DFT results

When amorphous As38Ge25Se37 is calculated with r2SCAN with HSE06's shift (remark: a learned potential made the glass), the refractive index at 1550 nm is 3.159.
We ran r²SCAN on amorphous As30Ge29Se41 (remark: a learned potential made the glass) and found that its static dielectric constant is 13.2.
When amorphous 33SiO2–30.7SrO–13.6B2O3–22.7TiO2 (mol%) is calculated with r2SCAN+rVV10 (remark: a learned potential made the glass), the mean bond length is 2.039 Å and the formation energy is -3.06 eV/atom.
We ran r2SCAN+rVV10 on amorphous Al50Ba24Hf18La8 oxynitride with 22% N (remark: a learned potential made the glass) and found that its density is 5.258 g/cm³, its Young's modulus is 87.5 GPa, its mean coordination of the cations is 5.25, its mean bond length is 2.254 Å and its formation energy is -2.89 eV/atom.
When amorphous 42.7HfO2–35.4ZrO2–12.2Al2O3–9.8Ta2O5 (mol%) is calculated with r2SCAN+rVV10 (remark: a learned potential made the glass), the density is 7.028 g/cm³, the Young's modulus is 138 GPa, the mean coordination of the cations is 5.99, the mean bond length is 2.050 Å and the formation energy is -3.48 eV/atom.
When amorphous Al0.51Si0.49O1.425N0.213 is calculated with r²SCAN (remark: a learned potential made the glass), the static dielectric constant is 6.49.
We ran r2SCAN with HSE06's shift on amorphous 36.1Al2O3–39.5HfO2–24.5SiO2 (mol%) (remark: a learned potential made the glass) and found that its calculated Tauc gap is 5.79 eV and its refractive index at 633 nm is 1.792.
We ran r2SCAN+rVV10 on amorphous 52.7In2O3–39.7MgO–7.6WO3 (mol%) (remark: a learned potential made the glass) and found that its density is 6.259 g/cm³, its Young's modulus is 110 GPa, its mean coordination of the cations is 5.43, its mean bond length is 2.114 Å and its formation energy is -2.05 eV/atom.
We ran r²SCAN on amorphous 67.5HfO2–25.2Al2O3–7.3La2O3 (mol%) (remark: a learned potential made the glass) and found that its static dielectric constant is 15.3.
We ran r²SCAN on amorphous Hf62La30Ti8 oxide (remark: a learned potential made the glass) and found that its static dielectric constant is 21.5.
When amorphous Co65B21Ni14 is calculated with r²SCAN (remark: a learned potential made the glass), the density is 8.352 g/cm³, the mean coordination is 12.1, the mean bond length is 2.391 Å and the formation energy is 0.0238 eV/atom.
When amorphous Ge36S64 is calculated with r2SCAN+D3 (remark: a learned potential made the glass), the formation energy is -0.273 eV/atom.